Compound & Space group & Functional & Lightness in the CIE L*a*b* color space & a* coordinate in CIELAB color space & b* coordinate in CIELAB colour space & CIELAB chroma \\
\hline
cubic Tm₆Zn₂₃ & No. 225 & r2SCAN & 82 & 0.00 & 2 & 2 \\